formula	symmetry	expt.	functional	remark	enthalpy of formation [eV per atom]
RuCo<sub>2</sub>NiSi<sub>8</sub>	Cm, No. 8	-	SevenNet-0 (machine-learned potential)	doubtful: it relaxed to a cell whose proportions differ from the given one's by over 8%	-0.5
LiSrP	P-62m	-	r2SCAN+rVV10	doubtful: it includes the strain energy of another functional's geometry	-1.1
Hf<sub>2</sub>TiMoSi<sub>4</sub>	Pm, No. 6	-	SevenNet-l3i5 (machine-learned potential)	-	-0.7
hexagonal YAlO<sub>3</sub>	P6<sub>3</sub>/mmc, No. 194	YAlO3 (perovskite, Pnma): formation enthalpy = -1813.4 kJ/mol (298 K)	DFT (PBE)	doubtful: it includes the strain energy of another functional's geometry	-3.2
AlBNSb	P3m1, No. 156	-	optB88-vdW	doubtful: it includes the strain energy of another functional's geometry	0.0
AuGaBi<sub>2</sub>	P4/mmm, No. 123	-	TPSS	doubtful: it includes the strain energy of another functional's geometry	0.0
CaNi2Ge2	I4/mmm	-	DFT (PBEsol)	-	-0.6
Hf<sub>3</sub>Co<sub>2</sub>Si<sub>3</sub>	Cmcm, No. 63	-	DFT (PBE)	-	-0.8
PdPt<sub>5</sub>	P-6m2, No. 187	-	AM05	-	0.0
ScGe<sub>2</sub>SbSe<sub>5</sub>	P3m1, No. 156	-	DFT-LDA	-	-0.6
PbZn5Se6	P3m1	-	MACE-MPA-0 (machine-learned potential)	-	-0.6
MgZrO<sub>3</sub>	C2/m, No. 12	-	revPBE	doubtful: it includes the strain energy of another functional's geometry	-2.8